HSE06 on r2SCAN geometries predicts that a Zn atom (bonded to 4 O; 2.93 Å from the defect) at interstitial H (charge -1; as H on metal; nearest metals Ga at 1.5 Å, Ga at 2.6 Å, Zn at 2.9 Å, Zn at 3.0 Å and Ga at 3.1 Å) in amorphous oxide of Ga and Zn in the atomic ratio 1:2 (remark: such values missed their lab check; a learned potential made the glass; usually not the lowest form at this charge; includes a lasting rearrangement of the glass) has a quadrupole coupling C_Q of ⁶⁷Zn of 26.0 MHz. HSE06 on r2SCAN geometries gives a Zn atom (bonded to 4 O at 1.89 to 2.05 Å) in amorphous indium gallium zinc oxide with an atomic ratio of In:Ga:Zn = 1:3:6 (defect-free, quenched sample 8) (remark: such values missed their lab check; a learned potential made the glass; the sign means little, as η is near 1) a quadrupole coupling C_Q of ⁶⁷Zn of -19.1 MHz.